FeOs3In12 intermetallic (No. 38)
functional: PBEsol
remark: doubtful: the gap is so narrow that the bands may be inverted
m_h* (harmonic average over directions): 0.564 m₀

V3C (Pnma), (010) surface, 13.1 Å film
functional: r2SCAN
surface energy per unit area: 3.24 J/m²

rubidium silver chloride Rb2AgCl7 (No. 12), (010) facet, thickness t = 10.3 Å
functional: HSE06
mean nearest-neighbour (NN) spacing: 2.501 Å
slab thickness between the outermost nuclei: 10.30 Å
minimum atomic pair distance r_min: 2.276 Å

Sc4Ir3RhPt4Zn4 (No. 215)
functional: r2SCAN
mass density: 12.86 g cm⁻³
mean nearest-neighbour (NN) spacing: 2.706 Å
a-axis length: 6.261 Å
average nearest-neighbor distance around Rh (CN = 8): 2.711 Å
average nearest-neighbor distance around Ir (CN = 8): 2.711 Å